Simulation summary

The (100) surface of CuNiF4 (P21/c) (ending in F over Ni, from the bulk band edges) was studied in r2SCAN+U, where its ionization potential equals 7.10 eV.